Simulation summary

When Zn₂SnO₄ (P₄₁₂₂) with 12.5% Ti substitution for Sn (1.5×10²¹ cm⁻³) (periodic array of neutral dopants, at the undoped r2SCAN lattice, no spin-orbit coupling) is calculated with LAK on r2SCAN geometries (remark: not checked against measurements; other states lie between the host-like edges), the energy separation of filled and empty bands in the doped crystal at the calculated k-points is 2.363 eV.